[r2SCAN+rVV10] Ag4SCl2 (P21/m): energy above the convex hull = 74 meV/atom, E_coh per atom = 2.99 eV atom⁻¹, ρ_calc = 5.80 g/cm3
[r2SCAN+rVV10 shifted to the HSE06 gap] CsCmTe2 (P63/mmc): calculated offset of the absorption onset above the band gap = 0.14 eV, direct absorption onset at α = 10 μm⁻¹ = 2.75 eV, absorption coefficient at 589 nm from direct transitions = 0.77 per μm, ideal PCE at 0.5 μm absorber thickness (direct transitions only) = 18.9 %
[r2SCAN+U+rVV10] NaTl3Mn2Cl8 (P-3m1): average manganese spin moment with its induced spin polarisation included = 5 μB
[r2SCAN] type-IV clathrate Si (P6/mmm): bulk elastic modulus = 79 GPa; vs measured: Si (diamond, Fd-3m): bulk modulus = 97.9 GPa (isothermal)
[r2SCAN] ordered AgIn0.25Ga0.75 (Imm2): unscreened free-carrier plasma energy ħω_p = 6.85 eV, lowest unscreened intraband plasma energy over electric-field directions = 5.69 eV, lowest plasmon energy ħω_pl = 10.43 eV, plasmonic FOM (−Re ε/Im ε) at 633 nm = 1.0, solar absorptivity of the opaque material = 20 %, fraction of daylight transmitted by a 10-nm-thick film = 18 %
[r2SCAN] VSr2O4Cl (Pbcm): energy separation between the two highest valence bands = 0.00 eV
[r2SCAN] BeSiAsP (Cc): modulus of rigidity (G) = 70.1 GPa, Young's modulus E = 168 GPa, negative ratio of transverse to axial strain = 0.20, ρ_calc = 3.34 g/cm3, bulk modulus B = 91.6 GPa, elastic anisotropy (universal index) = 0.28
[r2SCAN+U] Ti3Am3MnNaO12 (P1): abs(m_spin) on Mn (SOC) = 4.05 μB, abs(m_spin) on Am (SOC) = 5.19 μB